DFT results

formula & space group & system & functional & result & expt. \\
\hline
TiAsI & P3m1 & free-standing 2D crystal, thickness of 2 layers & HSEsol & computed Eg^dir 0.751 eV & - \\
Hf2ZrSTe4Se & Cm & - & r2SCAN+rVV10 & computed band gap Eg 0.00 eV & - \\
Cs2LiIrC6N6 & Fm-3m & Rb substituting for Cs, 1 in 4 & PET-MAD-S 1.6 (machine-learned potential) & substitutional energy 0.41 eV & - \\
Ge3Si2C3 & P3m1 & (11-20) slab, 4.9-Å-thick slab & SevenNet-l3i5 (machine-learned potential) & E_surf 0.72 J/m² & - \\
Fe4CoPtNi2 & P4/mmm & substitutional Zn on the Ni site (ZnNi) (next to 8 Fe and 4 Pt), site fraction 1/8 & PBEsol & a-axis length 3.593 Å; c-axis lattice parameter 7.139 Å; average nearest-neighbor distance at the 12-coordinate dopant site 2.606 Å; relative change in volume per atom 0.682 % & - \\
HfMoO5 & Cm & (010) slab, 3.8-Å-thick slab & r2SCAN & E_surf 0.47 J/m² & - \\
anatase TiO2 & I41/amd & (110) surface, 6.7 Å film & r2SCAN & ionization potential 6.84 eV & TiO2 (anatase, I41/amd): ionisation energy 7.3 eV (valence band maximum relative to vacuum) \\
In3AlGaN2As3 & Cm & (010) slab, 5.8-Å-thick slab & LDA & electron affinity χ 4.62 eV & - \\